Calculated properties

Within DFT-PBEsol, ordered Hf0.25Zr0.75C (space group No. 8) (on the lattice of HfZr3B4) is found to have a computed band gap Eg of 0.0 eV.
Within hybrid DFT (HSE06), GeSSe (space group No. 9) is found to have a computed band gap Eg of 3.1 eV.
TiOs2Pb (space group No. 225) was studied in hybrid DFT (HSE06) (remark: doubtful), where its computed band gap Eg equals 0.5 eV.
Within LMBJ, ZnAgRhH6 (space group No. 216) is found to have a computed band gap Eg of 2.4 eV.
Within hybrid DFT (HSE06), Ag2Se3Mo3O16 (space group No. 5) is found to have a computed band gap Eg of 3.6 eV.
Within hybrid DFT (HSE06), K2H2SSe (space group Pm) is found to have a computed band gap Eg of 4.1 eV.
Within HSE12s, ordered Sr0.25Ca0.75Ge (space group No. 8) (-2% uniaxial strain along [100]) is found to have a computed band gap Eg of 0.0 eV.
Within evGW@r2SCAN, LiHgBiF6 (space group P3) is found to have a computed band gap Eg of 6.4 eV.